Computed values

* TaWReS6 (Cm), sheet, 1 layer: optB88-vdW CBM depth below vacuum 4.62 eV